According to r²SCAN, the AlB2-type MgB2 (10-13) surface has a workfunction of 4.42 eV.
At the r²SCAN level, SmTh2Al6 in P6/mmm (remark: 4f moments left out) shows a magnetic moment per atom of 0.00 μB/atom.
At the r2SCAN+rVV10 level, the CaNiN (001) surface in P4_2/mmc, no. 131 (alternative termination, non-spin-polarized) shows a surface formation energy of 1.96 J/m2.
At the PBEsol ΔSCF level, Ca(PF6)Cl in P-1, no. 2 shows a ΔE_Stokes(Ce³⁺) of 0.13 eV.
According to a learned potential, which relaxed it where DFT didn't, HfSeS in I4/m, no. 87 has a MLFF-relaxed volume of 26.50 Å³ per atom, an E_form (relaxed and evaluated with an ML potential) of -1.597 eV atom⁻¹ and an energy above the hull after geometry optimization with a machine-learning force field alone of 78 meV atom⁻¹.
At the PBE level, the LaRh (010) surface in Cmcm, no. 63 shows a workfunction of 2.78 eV.
According to r²SCAN, ThTc2B2 in Fddd, no. 70 (remark: the magnetic order is undecided) has a largest site-resolved magnetic moment of 0.19 μB, a spontaneous magnetization of 0.08 T, an absolute spin polarisation at the Fermi level of 22 % and an energy of the lowest non-ferromagnetic order relative to the ferromagnetic state of 2 meV per magnetic atom.
At the r2SCAN+rVV10 level, Tl2HgSnS4 in I-42m, no. 121 shows a density of 6.98 g/cc, a decomposition energy ΔEd (compound minus competing phases) of 15 meV atom⁻¹ and an energy of cohesion of 3.09 eV atom⁻¹. Experiment gives Tl2HgSnS4 (I-42m) a density of 6.876 g/cm³ (tetragonal, calculated from X-ray cell).
According to r²SCAN, CrAsP in C2/m, no. 12 has a magnetic moment per atom of 0.00 μB/atom.
According to VASP (PBEsol with hybrid band edges), GaAs–GaP alloy (20% GaP) doped with Mg to 10^18.2 cm⁻³ and grown at 850 °C at anion share 0.5 has a thermodynamic supersaturation of -0.183 eV.
According to r²SCAN, BaTa2O3(AsO4)2 in R-3m, no. 166 has a magnetic moment per atom of 0.00 μB/atom.
According to VASP (r2SCAN), +0.44%-strained GaAs with Ge impurities at a density of 1.2×10¹⁴ cm⁻³ has a dopant ionization energy of 26.4 meV, an rms radius r_rms of 3.65 nm and a freeze-out temperature Tf of 44.7 K.